DFT results

Q: What does HSE give for Be2 Cd1 Se5 Zn2 (No. 160)?
A: The volume is 21.7 Å³ per atom.